formula, method, remark, "step-foot adsorption energy, E_ads = E(slab+atom) − E(slab) − E(atom) [eV]"
isolated Ir adatom at an Ru-alloyed A-type step edge on Ir(111) (Ru in alternate edge sites), RPBE, the same calculation in r2SCAN+rVV10 missed its lab check on metal adatoms; the added element's arrangement is assumed, -6.189